Calculated properties

When Bi₃Ir₄Hf₄Sb [P-43m] is calculated with r2SCAN meta-GGA, the formation enthalpy is -0.78 eV per atom.
We ran SevenNet-l3i5 (machine-learned potential) on In₃Ir₂Ta₃ [P-62m] (remark: doubtful: it relaxed to a cell whose proportions differ from the given one's by over 8%) and found that its formation enthalpy is -0.22 eV per atom.
When BiSb₃O₆ [Pc] is calculated with r2SCAN meta-GGA, the formation enthalpy is -1.38 eV per atom.
When AlZnAuSc [F-43m] is calculated with PET-OMAD-S (machine-learned potential), the formation enthalpy is -0.56 eV per atom.